Computed values

Q: What does r2SCAN+rVV10 give for cubic Ca(111) on top of orthorhombic LaYO3(110)?
A: The shortest nearest-neighbour distance across the interface is 2.23 Å and the interface dipole is 2.17 eV.

Task: estimate the r2SCAN+rVV10 result for body-centered cubic K(100) on top of tetragonal NiSi3P4(100), coincidence cell 2.
Answer: shortest nearest-neighbour distance across the interface 2.94 Å and interface dipole -3.05 eV